monoclinic LaPd2F8 (C2/m), nickel atom occupying a palladium lattice site, 1 in 6 | HSE06 (remark: doubtful: the cells may be in different spin or electronic states, so their differences needn't come from the stated change) | near-Fermi-level density of states (DOS, window half-width ≈ 0.4 eV) 0.014 states/eV per atom
Ti3Ta2Nb2N7 (Cm), neutral N vacancy (next to 3 Nb, 2 Ta and 1 Ti), 42-atom cell | r2SCAN | near-Fermi-level density of states (DOS, window half-width ≈ 0.4 eV) 0.479 states/eV per atom